compound & space group & functional & spin polarisation of a current along its best direction [%] & largest altermagnetic splitting [eV] & mean altermagnetic splitting [eV] & lead of the best altermagnetic order over the best other [meV per magnetic atom] \\
\hline
Li2CrF6 & P21/c & r2SCAN+U & 0.0 & 0.00 & 0.000 & -0.5 \\
BaNiO2 & I-42d & r2SCAN+U & 0.0 & 0.00 & 0.000 & 0.0 \\
NaMnF4 & P21/c & r2SCAN+U+rVV10 & 0.0 & 0.00 & 0.000 & -9.3 \\
LiFeF4 & P-421m & r2SCAN+U & 0.0 & 0.00 & 0.000 & -0.3 \\
MnP-type FeS & Pnma & r2SCAN & 70 & 0.58 & 0.073 & 159.2 \\
trinickel tetraselenide & Fd-3m & r2SCAN & 0.0 & 0.00 & 0.000 & -12.1 \\
V3OF5 & Pmn21 & r2SCAN & 0.0 & 0.00 & 0.000 & -0.4 \\
KZnMnF6 & Fddd & r2SCAN & 0.0 & 0.00 & 0.000 & -63.7 \\